Calculations on tetragonal AgBSe2 (I-42d, no. 122) with vdW-DF-C09 (remark: doubtful) yield a hole effective mass mh* harmonically averaged over directions of 0.665 m0.
With WC, we obtain for tetragonal InAl4Sb5 (I-4m2, no. 119) a hole effective mass mh* harmonically averaged over directions of 0.151 m0.
With DFT-r2SCAN, we obtain for monoclinic Ca2Sb2O2Se3 (C2/m, no. 12) a hole effective mass mh* harmonically averaged over directions of 0.255 m0 and a 50th-percentile optical transition energy of 2.812 eV.
With DFT (LDA), we obtain for a sheet of triclinic SiAsS (P-1, no. 2) (2 layers thick) a hole effective mass mh* harmonically averaged over directions of 2.027 m0.
Calculations on triclinic Na4In4AsP3 (P1, no. 1) with DFT-PBEsol yield a hole effective mass mh* harmonically averaged over directions of 0.469 m0, a G_Hill of 15.02 GPa, an E_Hill of 39.16 GPa, a maximum zone-centre phonon frequency ω_max of the modelled cell of 282.4 cm⁻¹, an E_mix (ref. NaInP and NaInAs, both C2/m) of 1.087 meV per atom and a Poisson's ratio (Voigt–Reuss–Hill average) of 0.304.
Calculations on tetragonal Cu2ZnBr4 (I-42m, no. 121) with EV93 yield a hole effective mass mh* harmonically averaged over directions of 1.488 m0.
With DFT-r2SCAN, we obtain for hexagonal LaScO3 (P-6m2, no. 187) a hole effective mass mh* harmonically averaged over directions of 1.549 m0.
With rVV10, we obtain for a sheet of Sb2S3 (P21/m) (1 layer) a hole effective mass mh* harmonically averaged over directions of 0.188 m0.
With DFT-r2SCAN, we obtain for Rb2PBr5 (I4mm) (remark: doubtful) a hole effective mass mh* harmonically averaged over directions of 2.155 m0.
Calculations on monoclinic MgPb4S4Se (C2/m, no. 12) with r²SCAN+SOC yield a hole effective mass mh* harmonically averaged over directions of 0.202 m0.
Calculations on monoclinic InGa2As2Sb (Cm, no. 8) with DFT-r2SCAN (remark: doubtful: the gap is so narrow that the bands may be inverted) yield a hole effective mass mh* harmonically averaged over directions of 0.053 m0.
With DFT-r2SCAN, we obtain for monoclinic CuZnGaS3 (Cm, no. 8) a hole effective mass mh* harmonically averaged over directions of 0.518 m0, a G_Hill of 37.05 GPa, an E_Hill of 96.57 GPa, a Poisson's ratio (Voigt–Reuss–Hill average) of 0.303, a polycrystalline longitudinal elastic wave velocity vl of 5.521 km/s and a vt (polycrystal) of 2.933 km/s.